Calculated properties

## breakup of surface-bound CH$_2$C(O)CHC(CH$_2$)O into an adsorbed CH$_2$CCHC(CH$_2$)O fragment and one oxygen adatom on the scandium/silicon-terminated (010) face of ScSi (c the shortest axis, b the longest)
optB88-vdW//rev-vdW-DF2 results
remark: the same calculation in rev-vdW-DF2 missed its lab check
intrinsic activation energy of the surface step, from the adsorbed reactant: 1.60 eV

## clean (100) surface of TiN, C atom (in C2H6N; bonded to 3 H and N; one of 2 alike) of the adsorbed product of the step Hf(NMe2)4 → Hf(NMe2)3* + NMe2*, surface coverage 0.86 nm⁻²
r²SCAN ΔSCF on r²SCAN+rVV10 geometries results
remark: not checked against measurements; the program warned about the relaxation's electronic state; the product may have lower forms; the hole is probably overscreened in this small cell
binding-energy shift ΔE$_B$ of the C 1s level from that of C bound to 3 H and N in gaseous Hf[N(CH3)2]4 after addition of the adsorbate-free surface's work function φ: -2.07 eV
final-state (screening) part of the C 1s shift (relative to C bonded to 3 H and N in gaseous Hf(NMe2)4, after adding the adsorbate-free surface's work function): -1.96 eV

## (101) face of alpha-cristobalite SiO$_2$ carrying 4.9 hydroxyls per square nanometre as single silanols, C atom (in C12H33N4Ti; bonded to 2 H, N and C; C-N 1.49 Å, C-C 1.52 Å) of reacted Ti(NEtMe)4 (turned into C12H33N4Ti (with H from the slab, on O)), surface coverage 0.61 nm⁻²
PBEsol ΔSCF on r²SCAN+rVV10 geometries results
remark: not checked against measurements; other products may be lower
core-level C 1s binding-energy shift (relative to C bonded to 2 H, N and C in gaseous Ti(NEtMe)4): 0.49 eV

## Si(100)-(2×1) with a monolayer of hydrogen (one H on every dimerized Si), reaction Si-H* + SiH3(NSi2H6) → Si-SiH3* + disilazane (ligand exchange on a hydrogen-ended surface), in-plane supercell area of 1.18 nm²
transition-state theory on rev-vdW-DF2//r²SCAN+rVV10 results
remark: not checked against measurements
log10(r/s⁻¹) per free site from the gas at 1 Torr and 100 °C: -15.4
log10(r/s⁻¹) per free site from the gas at 1 Torr and 200 °C: -12.1
log10(r/s⁻¹) per free site from the gas at 1 Torr and 300 °C: -10.0
log10(r/s⁻¹) per free site from the gas at 1 Torr and 400 °C: -8.5
decadic logarithm of the unimolecular rate constant (s⁻¹) for reaction of the adsorbed complex at 100 °C: -9.1
decadic logarithm of the unimolecular rate constant (s⁻¹) for reaction of the adsorbed complex at 200 °C: -4.6

## gas-phase dissociative electron attachment e⁻ + V(O)Me3 → VMe3⁻ + O
ωB97M-V//ωB97X-D3(BJ) results
remark: not checked against measurements; unsure, as CCSD(T) disagrees
E$_{th}$ (thermochemical, 0 K): 5.17 eV

## IrO3 adsorbed on Ir(111)
detailed balance with unit sticking on r²SCAN+rVV10//rev-vdW-DF2 results
remark: the same calculation in rev-vdW-DF2 missed its lab check on binding energies
log10 of the desorption rate constant in s⁻¹ at 200 °C: -19.6
log10 of the desorption rate constant in s⁻¹ at 300 °C: -13.1
log10 of the desorption rate constant in s⁻¹ at 400 °C: -8.6

## gaseous ReI4⁺, triplet, cation of: rhenium tetraiodide
ωB97M-V//ωB97X-D3(BJ) results
remark: the singlet is spin-contaminated, so the true gap is probably about twice this
singlet–triplet electronic energy gap (E$_S$ − E$_T$): 0.24 eV

## gas-phase dissociation GeMe2I⁻ → GeMeI⁻ + CH3
ωB97M-V//ωB97X-D3(BJ) results
remark: not checked against measurements
dissociation energy D_0: 2.71 eV

## bond scission in MoO(NH)* to give MoO* and NH* on a β-Mo$_2$N(001) slab terminated by Mo and N atoms
RPBE//rev-vdW-DF2 results
remark: this method puts whole depositions too far uphill
ΔE$_{rxn}$ (species adsorbed separately): 1.09 eV

## amorphous GaZnO_x (Ga/Zn = 5/1), Ga atom (bonded to 4 O; 3.34 Å from the defect) at an O vacancy (charge 0; the missing O was bonded to 2 Ga and 1 Zn; nearest metals Ga at 1.6 Å, Ga at 1.8 Å, Zn at 2.5 Å, Ga at 3.0 Å and Ga at 3.3 Å)
DFT (r2SCAN) results
remark: not checked against measurements; a learned potential made the glass; with the core hole its sign may differ
initial-state gallium 1s core-electron binding energy minus its mean value in the film without defects: -0.03 eV
initial-state Ga 1s core-level binding energy shift relative to the same atom in the defect-free structure: -0.23 eV

## ring-opening step cyclo[CCCH(O)CHCH]* -> CHCHCCCHO* on the Mo(321) surface
RPBE//rev-vdW-DF2 results
remark: not checked against measurements
ΔE$_{rxn}$ (species adsorbed separately): -0.34 eV

## Ti grown pseudomorphically on monolayer MoS$_2$
DFT (PBEsol) results
remark: the same calculation in r2SCAN+rVV10 missed its lab check on wetting
formation energy per atom of monolayer 1 relative to the unstrained bulk metal (negative = wetting): 0.64 eV
differential formation energy per atom of monolayer 2 (reference: unstrained bulk metal): 0.00 eV
differential formation energy per atom of monolayer 3 (reference: unstrained bulk metal): 0.11 eV
γ(1 ML/substrate) − γ(bare substrate), with μ$_{metal}$ = E$_{bulk}$: 1.21 J/m^2
−E$_{ads}$ per atom for the first monolayer, relative to free atoms (positive = bound): 5.18 eV

## amorphous InGaZnO$_4$ cooled from the melt at 3 K/ps, In atom (neighbours O at 2.13, 2.24, 2.25, 2.33 and 2.35 Å; H at 1.85 Å; nearest metal Ga at 3.10 Å; 1.85 Å from the defect) at an O vacancy holding one H (charge +1; as H on metal; the missing O was bonded to 3 In; nearest metals In at 1.9 Å, In at 2.2 Å, In at 2.3 Å, Ga at 2.9 Å and Ga at 3.5 Å)
DFT (r2SCAN) results
remark: not checked against measurements; a learned potential made the glass; without the cell's charged background, about 0.2 eV higher per unit of positive charge; with the core hole its sign may differ
initial-state indium 1s core-electron binding energy minus its mean value in the film without defects: 0.54 eV
initial-state In 1s core-level binding energy shift relative to the same atom in the defect-free structure: 0.41 eV

## bare Ru(0001), inhibitor layer of 1,2,4-triazole (bound by triazole → C2H3N3*), 1.57 nm² cell
r²SCAN+rVV10 results
remark: this method missed its lab check on layers' densities and losses
saturation coverage, until sites run out or further molecules gain over 1.6 eV less than the first: 3.8 molecules per nm²

## cleavage of iodine from surface-bound AlH(CH$_3$)$_2$I, with AlH(CH$_3$)$_2$ and I both staying adsorbed, on θ-CuAl$_2$(001) terminated by aluminum
optB88-vdW//rev-vdW-DF2 results
remark: this method puts whole depositions too far uphill
ΔE$_{rxn}$ (species adsorbed separately): 0.05 eV

## AlN, N self-interstitial (N$_{\mathrm{i}}$), charge -1, atom: Al with 4 N at 1.75 to 1.90 Å, 1.7 Å from the defect
PBEsol ΔSCF on r²SCAN geometries results
remark: such values missed their lab check, which had only other elements
Al 2p core-level binding energy shift from the defect-free crystal: -1.09 eV

## monoclinic ZrO$_2$, Os at the Zr position (Os$_{\mathrm{Zr}}$), spin magnetic moments of 1 and 0 μB in charge states -3 and -4, respectively, metastable in charge state -3
HISS results
remark: one charge is never the lowest (negative U); such barriers missed their lab check, and real ones can be far lower
classical electron trapping barrier from configuration-coordinate potential energy curves, defect charge -3 before capture: 0.01 eV
Marcus-theory energy barrier to electron capture, initial charge -3: 0.01 eV

## wurtzite GaN with Sc on 25% of the cation sites, (0001) film at 0% biaxial strain, one quasi-random Ga36Sc12N48 cell
DFT (PBEsol) results
remark: not checked against measurements
kt²: 6.8 %

## perovskite CaTiO3 with 2 Y for Ca and 2 Al for Ti in 8 formula units, one quasi-random cell, stress-free, space group P1
r²SCAN+rVV10 results
remark: not checked against measurements
effective number of neighbours coordinating calcium: 7.6
maximum deviation of calcium from its ideal crystallographic position: 0.26 Å
mean Ti–X distance (X = bonded atom): 1.946 Å
length of the shortest bond to any titanium atom: 1.875 Å
effective number of neighbours coordinating titanium: 5.9
maximum deviation of titanium from its ideal crystallographic position: 0.07 Å

## aqueous cleavage of the Ge-Ge bond of Ge(GeH3)(OH)2-GeH3 (a cluster model of germanium) by HF with H3O⁺, associative mechanism, 3 additional explicit waters, preformed etchant complex at 1 mol/L
ωB97M-V/C-PCM//B3LYP-D4 results
remark: this method missed its lab check; ωB97M-V's barriers for Ge and SiGe are far above those from measured etch rates
activation free energy at 25 °C (largest rise from the reactants or any earlier minimum, on or off the pathway): 167.2 kJ mol⁻¹
log₁₀(k$_{TST}$/s⁻¹) per bond (25 °C, [preassociated etchant] = 1 M): -16.5

## halite-type GaN with scandium replacing 41.7% of the host cations, cell and ions relaxed to zero stress, single Ga$_{28}$Sc$_{20}$N$_{48}$ SQS cell
HSE06 on r²SCAN+rVV10 geometries results
remark: this method missed its lab check
calculated band-gap energy (counting any defect levels): 2.73 eV

## baddeleyite-type HfO$_2$, Ag at an interstitial site (Ag$_{\mathrm{i}}$), total spin moment of 1 μB in the 0 charge state and 0 μB in the -1 charge state
DFT (r2SCAN) results
remark: one charge is never the lowest (negative U)
configuration coordinate displacement ΔQ for the 0/-1 transition: 5.48 amu^½ Å
maximum atomic displacement between charge states 0 and -1: 0.59 Å

## 4H-SiC, C–Al defect pair (C$_{\mathrm{i}}$–Al$_{\mathrm{Si}}$), 4H polytype, charge 0, spin 1/2, on the quasi-cubic site of Si, about Cs symmetry, nucleus: Al with 5 C at 1.94 to 2.17 Å, part of the defect, 2.17 Å from the atom with the most spin
r²SCAN on HSE06 geometries results
²⁷Al quadrupolar coupling constant: 17.8 MHz
net unpaired spin inside the atomic Voronoi polyhedron: -0.001 electrons

## gas-phase dissociation IrMe(CO)⁻ → Ir(CO)⁻ + CH3
ωB97M-V//ωB97X-D3(BJ) results
remark: not checked against measurements; unsure, as CCSD(T) disagrees; includes a large, rough spin-orbit shift
dissociation energy D_0: 3.59 eV

## SiCl$_4$ on hydroxylated SrO-terminated tetragonal SrTiO$_3$(001) with 3.3 μ2-OH (Sr–OH–Sr) and 3.3 lattice OH per nm², 0.83 intact molecules per nm²
r²SCAN+rVV10 results
remark: not checked against measurements; the real surface's reconstruction is left out; the surface is metastable, as it has a lower form; at best metastable, as a reacted form is lower in r2SCAN+rVV10; a bond of the surface opens
binding energy to the surface (negative if bound): -2.94 eV

## the reaction SiCl3F* → SiCl2F* + Cl* on Si-terminated MnP-type RhSi(011) (axes b < a < c)
harmonic transition-state theory on optB88-vdW//rev-vdW-DF2 results
remark: the same calculation in rev-vdW-DF2 missed its lab check on barriers; further bonds break past the saddle
base-10 logarithm of the forward reaction rate constant in s⁻¹ at 200 °C: 3.2
base-10 logarithm of the forward reaction rate constant in s⁻¹ at 300 °C: 4.8
base-10 logarithm of the forward reaction rate constant in s⁻¹ at 400 °C: 5.9
log10 of the reverse reaction rate per site in s⁻¹ at unit coverages and 300 °C: -6.2
log10 of the probability of reaction per surface impingement from the gas at 300 °C: -7.0

## gas-phase dissociative ionization e⁻ + GeMe(NMe2) → Ge(NMe2)⁺ + CH3 + 2 e⁻
r²SCAN-D4//ωB97X-D3(BJ) results
remark: not checked against measurements
E$_{th}$ (thermochemical, 0 K): 9.07 eV

## beta-Si$_3$N$_4$, O at an interstitial site (O$_{\mathrm{i}}$), total spin moment of 1 μB in the -1 charge state and 0 μB in the -2 charge state
HISS results
remark: one charge is never the lowest (negative U); this method missed its lab check
(-/2-) defect level above the top of the valence band: 2.86 eV
(-/2-) defect level below the bottom of the conduction band: 3.77 eV

## thermal ALD of Rh on Rh(111) from Rh(Me-amd)(CO)2, then O3, then H2, doses: 10 Pa for 2 s then 100 Pa for 10 s then 100 Pa for 10 s, with 5 s purges, Me-amd: N,N'-dimethylacetamidinate
a mean-field microkinetic model on r²SCAN+rVV10//rev-vdW-DF2 (worse than guessing on published processes) results
remark: this model missed its lab check; depends on steps whose barriers are unknown; the model has no sink for the precursor's carbon, so any that stays limits growth; the slab's lower magnetic state isn't used; no growth of Rh; that may be false, as this functional puts deposition too far uphill; not yet steady
net per-cycle Rh growth at 100 °C: 0.019 atoms/nm²

## clean rutile TiO$_2$(110) surface, ligand transfer O* + NbF5 → O-NbF4* + F*, which hands F to a top Ti atom (originally bonded to 5 O), surface area of 1.15 nm² per cell
RPBE//r²SCAN+rVV10 results
remark: not checked against measurements; sensitive to the slab's thickness
ΔE$_{ads}$ before reaction (negative if bound): 0.04 eV
reaction energy from the separated reactants to the product: -0.28 eV
lowest reaction energy found among the sites, separated reactants to product: -0.64 eV

## H-covered Al(111) (8.2 H atoms per nm² on the terrace), etch step *AlH + *H → AlH2(g) (the Al is an adatom, and takes H from the terrace), surface area of 1.10 nm² per cell
rev-vdW-DF2//r²SCAN+rVV10 results
remark: not checked against measurements; the open-shell product is less sure
overall barrier height with desorption, max(E$_j$ − E$_i$) for state j after state i: 1.90 eV

## bare NiAl(110), C atom (in CH3; bonded to 3 H, and to Al and 2 Ni of the surface) of reacted InMe3 (split into C2H6In (on Al and Ni) and CH3 (on Al and Ni)), coverage 1.08 per nm²
r²SCAN+rVV10 results
remark: other products may be lower
distance from C to its nearest bonded H neighbour: 1.10 Å
largest bond length d(C–H): 1.11 Å
C–Al bond length to the surface: 2.16 Å
C–Ni bond length to the surface: 2.24 Å
height h above the top non-H atom of the adsorbate-free slab: 1.6 Å